DFT results

At the r2SCAN level, the 13 non-hydroxyl O atoms (those within 4 Å of the defect) at interstitial H (charge +1; as a hydroxyl; nearest metals Zn at 2.6 Å, Zn at 2.6 Å, Zn at 2.7 Å, In at 2.9 Å and Ga at 3.1 Å) in InGaZnO4 (amorphous, quench rate = 270 K/ps) (remark: not checked against measurements; a learned potential made the glass; without the cell's charged background, about 0.2 eV higher per unit of positive charge) shows a mean initial-state O 1s binding-energy shift (relative to the same atoms without the defect) of 0.03 eV.